Computed values

compound; space group; method; result
orthorhombic Sn4Rh5Ba2; Fmmm; r2SCAN; cell volume per atom 23 Å^3/atom
hexagonal ZnPdSr; P-6m2; r2SCAN; "interband imaginary permittivity ε″ at 0.5 eV 48; interband imaginary permittivity ε″ at 0.75 eV 16; interband imaginary permittivity ε″ at 1 eV 7.2; interband imaginary permittivity ε″ at 1.25 eV 12; interband imaginary permittivity ε″ at 1.5 eV 16; interband imaginary permittivity ε″ at 2 eV 12"
triclinic MnC6O6N2H6S2F6; P-1; r2SCAN+U+rVV10; "⟨V_Bader⟩(Mn) 10.0 Å3; ⟨V_Bader⟩(C) 7.4 Å3; ⟨V_Bader⟩(O) 16.8 Å3; ⟨V_Bader⟩(N) 19.7 Å3; ⟨V_Bader⟩(H) 6.0 Å3; ⟨V_Bader⟩(S) 4.9 Å3"
rhombohedral Al8Pt6Mg; R-3; r2SCAN; electronic DOS at the Fermi energy 0.21 per eV per atom